| Crystal | Symmetry | Functional | Density of states within about 0.2 eV of the Fermi energy [states/eV per atom] |
|---|---|---|---|
| N₂Zr₃ | R3̄m, rhombohedral | revTPSS | 0.514 |